optB88-vdW//r2SCAN+rVV10 gives the reaction Mo(CO)6 → Mo(CO)5* + CO* at a full inhibitor layer of iodoethane (bound by EtI → C2H4* + I* + ½ H2; 2.7 per nm²) on W (110), bare (supercell area of 1.48 nm²) (remark: not checked against measurements; the inhibitors move aside, over an unknown barrier) an E(adsorbed products) − E(separated reactants) of -1.07 eV.
r2SCAN ΔSCF predicts that Sb at the Ga position in CuAu-type In0.5Ga0.5As (In and Ga in alternate (001) planes (the real alloy is mostly random), charge +2, atom: As with 1 Ga at 2.53 Å, 1 Sb at 2.63 Å and 2 In at 2.67 Å, 2.6 Å from the defect) (remark: such values missed their lab check; one k-point can split like atoms by about 0.3 eV; less sure, as charge may have moved towards the hole) has an As 3d core-electron binding energy shift (ΔCEBE) relative to the pristine lattice of 0.92 eV and a screening contribution to the As 3d binding-energy shift with respect to the pristine crystal of -0.12 eV.
r2SCAN+rVV10 predicts that a shorted capacitor of tetragonal (P4mm) BaTiO3 (001) between RuO2-ended SrRuO3(001) electrodes (21 cation planes thick, ending in BaO, cubic perovskite SrRuO3 strained to fit the film, abrupt single-domain model, planes counted from the interface that the polarization points away from) (remark: not checked against measurements) has a layer-resolved out-of-plane cation–anion polar shift (cation layer 7) of 0.08 Å, a layer-resolved out-of-plane cation–anion polar shift (cation layer 8) of 0.10 Å, a layer-resolved out-of-plane cation–anion polar shift (cation layer 9) of 0.08 Å, a layer-resolved out-of-plane cation–anion polar shift (cation layer 10) of 0.10 Å, a layer-resolved out-of-plane cation–anion polar shift (cation layer 11) of 0.08 Å and a layer-resolved out-of-plane cation–anion polar shift (cation layer 12) of 0.10 Å.
ωB97M(2)//PBE0-D3(BJ) predicts that the gas-phase reaction BMe2(tBu) → BHMe2 + Me2C=CH2 (remark: not checked against measurements) has a reaction enthalpy at 298 K of 111.0 kJ/mol.
optB88-vdW//rev-vdW-DF2 gives the decomposition of surface-bound CH2CHOH to surface-bound CH2COH and hydrogen adatom on Ir(111) (remark: not checked against measurements) a reaction energy for separately adsorbed reactants and products of -0.32 eV.
r2SCAN+rVV10 gives intact Hf–O bond near the amorphous HfO2/amorphous InGaZn4O7 interface (1.7 Å into the amorphous HfO2 from interface 2, total charge 0, reaction: Hf-O + H2 → Hf-H + H-O) (remark: one path at one site in one model; not checked against measurements) an energy change from the isolated neutral site and gaseous H2 to the initial state of 1.88 eV, an energy of the transition state with respect to the neutral site plus free H2 of 2.19 eV and a formation energy of the final state from the neutral site and gas-phase H2 of 1.62 eV.
r2SCAN+rVV10 gives a gain peak (mostly the antisymmetric deformation of CH3 bonded to Si) in the infrared difference spectrum (after less before, reacting groups only, field normal to the surface, 20 cm-1 line width) of the step O-H* + SiMe3Cl → O-SiMe3* + HCl on SiO2 (amorphous, surface OH: 4.1 nm⁻²) (simulation cell of 1.5 nm²) (remark: such values missed their lab check in r2SCAN+rVV10; one small patch, and a learned potential made the glass; the product may have lower forms) a harmonic vibrational frequency of 1446 cm-1.
HSE06 on r2SCAN geometries predicts that an O atom (bonded to 1 In, 2 Ga and 1 Zn; 3.36 Å from the defect) at an O vacancy holding one H (charge -1; as H on metal; the missing O was bonded to 1 In, 2 Ga and 1 Zn; nearest metals Ga at 2.0 Å, Zn at 2.0 Å, Ga at 2.2 Å, In at 2.4 Å and Zn at 3.3 Å) in am-InGaZnO4 (remark: such values missed their lab check; a learned potential made the glass; it may ionize in a larger cell; metals trap two of the electrons, and in HSE06 such forms are almost never as stable as charge +1) has a ¹⁷O C_Q of -3.36 MHz.